{"compound": "bare Mo(110) slab", "system": "surface Mo atom (bonded to 10 Mo, and to 2 N of the adsorbate; level with the adsorbate-free surface's top heavy atom; one of 2 alike) beside reacted N2O (split into N2 (on Mo) and O (on Mo)), areal coverage of 0.89 per square nanometer", "method": "RPBE ΔSCF on r²SCAN+rVV10 geometries", "remark": "other products may be lower", "core-level Mo 3d5/2 binding energy (from the Fermi level, calibrated to one measured line) [eV]": 227.84, "core-level Mo 3d5/2 binding-energy shift (relative to the substrate's own line) [eV]": -0.06}